DFT results

DFT (r2SCAN) run on RhCo intermetallic, (100) surface slab, ~8 Å thick ({0001} of the parent hexagonal lattice), outermost Co replaced by Ni finished: density of states within about 0.2 eV of the Fermi energy = 0.868 states/eV per atom, spin polarization near the Fermi level = -39.06 %, maximum local spin moment = 2.191 μ_B
DFT-PBE run on vanadium molybdenum oxide (V₂MoO₈), 2D sheet finished: heat of formation = -2.14 eV atom⁻¹
DFT-PBE run on K2H4PN in Pm, #6, Rb atom occupying a K lattice site (14-fold site), 1 of 8 replaced finished: unit cell dimension a = 5.773 angstrom, unit-cell parameter b = 4.350 angstrom, c = 6.184 angstrom, ⟨d_NN⟩ (dopant site, 14-fold coordination) = 3.408 angstrom, volumetric strain based on volume per atom = 1.956 %
DFT (r2SCAN) run on cubic barium zirconium titanium oxide (Ba₂ZrTiO₆) in #225, neutral Ba vacancy (V(Ba)), 40-site supercell (remark: doubtful: the moment doesn't fit the electron count, so bands are partly filled on this k-mesh) finished: net spin magnetization integrated over the cell = 0.669 μ_B, maximum local spin moment = 0.035 μ_B
DFT-PBEsol run on trigonal NiAgIn intermetallic in #156, (112̄0)-oriented surface, d_slab = 6.6 Å finished: surface formation energy = 1.04 J m⁻²
revPBE run on InSn in P63/mmc, (10-10) surface, 8.0 Å film finished: density of states within about 0.2 eV of the Fermi energy = 0.654 states/eV per atom
PET-OMat-S (machine-learned potential) run on trigonal TaMoW₂CN₃ in #156 finished: G_H = 219.7 GPa, Young's modulus (Voigt–Reuss–Hill average) = 544.2 GPa, elastic constant C11 = 618.5 GPa, elastic constant C12 = 220.0 GPa, elastic constant C13 = 181.1 GPa, elastic constant C33 = 727.0 GPa
DFT (r2SCAN) run on rhombohedral CoFe intermetallic in #166, neutral Fe-on-Co antisite (Fe(Co)), 32-site supercell finished: density of states within about 0.4 eV of the Fermi energy = 0.768 states/eV per atom, spin polarization near the Fermi level = -67.64 %, net spin magnetization integrated over the cell = 74.35 μ_B, maximum local spin moment = 2.922 μ_B
DFT-PBEsol run on tetragonal thorium oxide sulfide in #129, (100)-oriented surface, d_slab = 5.9 Å finished: surface formation energy = 1.24 J m⁻²
MACE-MPA-0 (machine-learned potential) run on rhombohedral ordered Ge₀.₇₅Si₀.₂₅ in #160, P replacing Si (P(Si)), substitution level 1/7 finished: ΔE_sub = -0.05 eV
LDA (VWN) run on RuNi, (101) film, about 8 Å thick ({111} on the underlying cubic axes), with Ag for the outermost Ni finished: density of states within about 0.2 eV of the Fermi energy = 1.363 states/eV per atom
DFT (r2SCAN) run on orthorhombic HfSiSn₂O₈ in #71 finished: orientationally averaged effective hole mass (harmonic average) = 1.683 m0
PET-MAD-S 1.6 (machine-learned potential) run on trigonal zirconium titanium nitride (ZrTi₂N₃) in #164, neutral N vacancy (V(N)) (next to 3 Ti and 3 Zr), supercell size: 24 atoms, reference: pure elements finished: energy of formation = 2.77 eV
DFT (r2SCAN) run on trigonal Pt₄AlTlP₃I₃ in #156 (remark: doubtful: it includes the strain energy of another functional's geometry) finished: heat of formation = -0.27 eV atom⁻¹
PW91 run on MgLu intermetallic, (112̄0) surface slab, approximately 10 Å thick, with Sc on the outermost Lu sites finished: theoretical band gap = 0.00 eV
PBEsol0 run on monoclinic Hf₂AsO₂Cl in #4 finished: theoretical band gap = 2.53 eV
DFT-PBEsol run on orthorhombic indium(II) sulfide, (010)-oriented surface, d_slab = 5.3 Å finished: vacuum work function = 4.55 eV
PET-MAD-S 1.6+D3(BJ) (machine-learned potential) run on monoclinic In₂Al₂As₂SbP in #6 finished: bulk modulus K = 61 GPa
PET-MAD-S 1.6+D3(BJ) (machine-learned potential) run on half-Heusler TiPtGe, (110)-oriented surface, d_slab = 8.4 Å finished: surface formation energy = 2.37 J m⁻²
PET-MAD-S 1.6 (machine-learned potential) run on Nowotny–Juza LiCdAs, (110)-oriented surface, d_slab = 8.9 Å finished: surface formation energy = 0.59 J m⁻²
DFT-PBEsol run on orthorhombic hafnium tantalum carbide (Hf₂Ta₃C₅) in #71, neutral Hf vacancy (V(Hf)), 30-site supercell finished: average outward displacement of the defect's nearest neighbors = 0.054 angstrom, max. displacement of host atoms = 0.088 angstrom
rigid-ion Morse (force field) run on trigonal BaSr₂ZrTi₂O₉ in #164 (remark: doubtful: the cell and its end members may not have kept one structure) finished: energy of mixing ΔE_mix (reference states: Ba₃ZrTi₂O₉ and Sr₃ZrTi₂O₉, both in space group P3̄m1) = 3.670 meV/atom
DFT-PBEsol run on monoclinic PdPt₃GeSi₃ in #6 finished: density of states within about 0.4 eV of the Fermi energy = 0.254 states/eV per atom, energy of mixing ΔE_mix (reference states: Pt₄GeSi₃ and Pd₄GeSi₃, both in space group Pm) = -13.08 meV/atom
DFT-PBE run on orthorhombic iron cobalt nickel boride (FeCoNi₂B₂) in #42, (110)-oriented surface, d_slab = 3.6 Å finished: surface formation energy = 2.32 J m⁻²
DFT-PBEsol run on CdAs2O6 in P-31m, (11-20) surface, 4.9 Å film finished: theoretical band gap = 2.29 eV
DFT-PBEsol run on Al4P3Sb in R3m, Ge substituting for Al (site 4 of 4), 1 in 16 finished: ΔE_sub = 1.62 eV
PBE+D3(BJ) run on rhombohedral Sc₂F₃Br₃ in #146, 2D sheet, 2L (remark: doubtful) finished: electron affinity (EA) = 3.18 eV
r2SCAN+D3(BJ) run on trigonal InGaSeTe in #156, 2D sheet, 2L (remark: doubtful) finished: electron affinity (EA) = 4.19 eV
DFT (r2SCAN) run on V2AlC MAX phase in P63/mmc, Zn substituting for Al, 12.5% Zn finished: unit cell dimension a = 2.884 angstrom, c = 13.13 angstrom, ⟨d_NN⟩ (dopant site, 12-fold coordination) = 2.803 angstrom, volumetric strain based on volume per atom = -0.047 %
PBE+D3 run on monoclinic indium gallium oxide (InGaO₃) in #8 finished: theoretical maximum gap around the Fermi energy = 1.449 eV, theoretical HOMO-LUMO energy gap ΔE_HL = 1.449 eV; vs measured: InGaO3 (β-Ga2O3 type, C2/m): band gap = 3.3 eV (approximate)
DFT-PBEsol run on MoSi2, (100) film, about 8 Å thick finished: theoretical band gap = 0.00 eV
optB88-vdW run on beta-GaS in P63/mmc (remark: doubtful: it includes the strain energy of another functional's geometry) finished: heat of formation = -0.79 eV atom⁻¹; vs measured: formation enthalpy = -209.3 kJ/mol (298 K)